Crystal & Space group & System & Theory & Shortest interatomic distance to Re in the bulk crystal [angstrom] & Löwdin charge of Re in the bulk [e] \\
\hline
cubic Ir & Fm-3m & substitutional Re on the Ir site at the 1/2⟨110⟩ edge dislocation, b = 1/2⟨110⟩, line direction ⟨112⟩, slip plane (111), defect spacing of 9.4 Å along the line & DFT (PBEsol) & 2.69 & 0.18 \\